Calculated properties

Within r2SCAN on HSE06 geometries, the Au-H pair (Au_{Si}–H_{i}) in diamond cubic silicon in Fd-3m (q = +1, S = 1/2, approximately C1 symmetry) is found to have a sum of Au atomic spin populations of 0.14 electrons, a sum of H atomic spin populations of 0.02 electrons and a sum of Si atomic spin populations of 0.84 electrons.